| Compound | Case | Theory | Remark | Harmonic wavenumber [cm-1] | Harmonic wavenumber with D in place of H [cm-1] |
|---|---|---|---|---|---|
| α-cristobalite SiO2(101) with 4.9 single silanols per nm² | band of the twist of CH2 bonded to C and N (mixed with the rock of CH3 bonded to C; one mode per cell) at the reacting site after the step O-SiMe3* + SiH2(NEt2)2 → O-SiH2(NEt2)* + SiMe3(NEt2) (earlier: SiMe3(NMe2) binds at O-H and loses NMe2 as HNMe2), 1.6 nm² cell | r2SCAN+rVV10 | such values missed their lab check in r2SCAN+rVV10; the product may have lower forms | 1322 | 992 |